Calculated properties

ωB97M-V//ωB97X-D3(BJ) gives the abstraction reaction Ga(C2H5)3 + O → Ga(C2H4)(C2H5)2 + OH in the gas phase a ΔrH(298 K) of -57.6 kJ/mol, a reaction free energy ΔG at 100 °C and 1 bar of -65.7 kJ/mol, a reaction free energy ΔG at 200 °C and 1 bar of -68.7 kJ/mol, a reaction free energy ΔG at 300 °C and 1 bar of -71.9 kJ/mol and a reaction free energy ΔG at 400 °C and 1 bar of -75.3 kJ/mol.
LAK on r2SCAN geometries gives an O atom (bonded to 2 In and 1 Ga at 1.86 to 2.14 Å) in amorphous indium-gallium oxide (1:2 In:Ga) (defect-free, quenched sample 8) (remark: such values missed their lab check; a learned potential made the glass) a ¹⁷O NMR quadrupolar coupling parameter C_Q of 5.58 MHz.
HSE06 gives P on Si's site next to a vacancy of O in HfSiO4 (space group I41/amd) (charge 0, spin 1/2, about Cs symmetry, nucleus: Hf with 7 O at 2.11 to 2.28 Å, 3.58 Å from the atom with the most spin) (remark: hardly checked against measurements for such a metal; this charge is never the stable one; the orbital term is left out, and may be large; the isotropic part lacks core polarization) an isotropic hyperfine coupling constant of ¹⁷⁷Hf of 76.5 MHz and an axial part (A∥ − A_iso)/2 of the ¹⁷⁷Hf hyperfine tensor of 7.30 MHz.
r2SCAN predicts that interstitial C paired with Ni substituting for Mo in molybdenum (space group Im-3m) (108-site supercell, 1.96 Å apart, sharing 4 host neighbours, C beside 4 Mo) has a V_rel(pair) − ΣV_rel(isolated defects) of 0.4 Å³, a greatest distance moved by a host atom of 0.36 angstrom, a Bader charge on Ni of -0.19 e, a nearest Ni–Mo separation of 2.76 angstrom, an off-centre shift of nickel relative to its lattice site of 0.17 angstrom and a Bader charge on C of -1.38 e.
LDA gives a bilayer of MoSSe (Se-Mo-S from the bottom) on MoSSe (S-Mo-Se from the bottom) in AbA AbA stacking (at +4% biaxial strain, sites lettered from the bottom, anions in capitals) (remark: not checked against measurements) a total energy referenced to the AbA BcB-stacked structure of 80.62 meV per unit cell and a vertical separation between the closest atomic planes of neighboring layers of 3.802 angstrom.
LAK on r2SCAN geometries gives an H on metal at interstitial H (charge -1) in amorphous In-Ga-Zn-O (In:Ga:Zn = 1:1:2) (remark: such values missed their lab check, which had only other elements; a learned potential made the glass; some sites include a lasting rearrangement of the glass; most sites probably have a lower form) an absolute ²H quadrupole coupling constant C_Q, averaged over 33 sites of 0.063 MHz, a smallest absolute ²H quadrupole coupling constant C_Q among 33 sites of 0.032 MHz, a highest absolute value of C_Q(²H) across 33 sites of 0.112 MHz, a 1σ scatter of absolute ²H C_Q values over 33 sites of 0.022 MHz, a mean absolute value of C_Q(H-2) over the 8 sites bonded to 1 Ga plus 1 Zn of 0.072 MHz and a mean absolute value of C_Q(H-2) over the 4 sites bonded to 1 In plus 1 Ga of 0.075 MHz.
r2SCAN predicts that sulfur at the phosphorus position complexed with beryllium at the indium position in zinc-blende indium monophosphide (charge 0, C3v symmetry, local vibrational mode: the 6th highest of 6, mostly of atoms other than the defect's Be, in a phonon gap) has a mode kinetic energy fraction on S at 2.41 Å from the defect's Be of 0.73 and a kinetic energy distribution (KED) fraction for the Be atom in the defect of 0.07.
G0W0@ωB97X-D3(BJ)//ωB97X-D3(BJ) gives gaseous SiH2(OEt) (name: ethoxodihydridosilicon) (remark: not checked against measurements) an EB of occupied level 7 (numbered from the HOMO, degenerate levels grouped) of 14.8 eV, an EB of occupied level 8 (numbered from the HOMO, degenerate levels grouped) of 15.4 eV, an EB of occupied level 9 (numbered from the HOMO, degenerate levels grouped) of 15.7 eV, an EB of occupied level 10 (numbered from the HOMO, degenerate levels grouped) of 16.6 eV, an EB of occupied level 11 (numbered from the HOMO, degenerate levels grouped) of 18.0 eV and an EB of occupied level 12 (numbered from the HOMO, degenerate levels grouped) of 18.3 eV.
r2SCAN on r2SCAN+rVV10 geometries predicts that a surface O atom (bonded to Si, and to Ge of the adsorbate; 0.1 Å above the adsorbate-free surface's top heavy atom) beside the adsorbed product of the step O-Ge(OEt)3* + Sb(SiMe3)3 → O-Ge(OEt)2(Sb(SiMe3)2)* + SiMe3(OEt) (earlier: Ge(OEt)4 binds at O-H and loses OEt as EtOH) on α-cristobalite SiO2(101) with 4.9 single silanols per nm² (coverage 0.61 per nm²) (remark: the product may have lower forms; less sure, as electrons probably drifted into a level that the hole pulls down) has an O Bader charge (core-hole state, incl. hole charge) of -0.84 e.
r2SCAN+rVV10//rev-vdW-DF2 predicts that the reaction of adsorbed cyclo[CCH(O)CH2CH2CCHCH2CH2] with adsorbed O to adsorbed cyclo[CCCH2CH2CCH(O)CH2CH2] and OH on Ir(100) (remark: the same calculation in rev-vdW-DF2 missed its lab check) has an activation energy Ea (reference: reactants adsorbed separately) of 1.04 eV.
PBE0-D3(BJ)//ωB97X-D3(BJ) gives an intermediate of the gas-phase reaction Hf(N(CH3)2)4 + Si(NH2)4 → Hf(N(CH3)2)3(NH2) + Si(NH2)3(N(CH3)2) (singlet, with both the old and the new bonds; second reactant: a molecular model of an amino group; surface modeled: silicon nitride) (remark: not checked against measurements) an enthalpy relative to the separated reactants at 298 K of -69.4 kJ/mol.
LDA gives Mg-substituted ZnS in the zinc blende structure, with a Mg cation site fraction of 16.7% (stress-free, one quasi-random Zn40Mg8S48 cell) (remark: not checked against measurements) a relative energy (wurtzite phase = 0) of -3.6 meV per formula unit.